First-principles data

According to AM05, Zr2Nb2AlGa (Cmcm) has a density of electronic states g(E) within roughly 0.4 eV on either side of the Fermi level of 0.809 states/eV per atom. According to optPBE-vdW, Ir2SnGeSe8 (P-1) has a density of electronic states g(E) within roughly 0.4 eV on either side of the Fermi level of 0.666 states/eV per atom.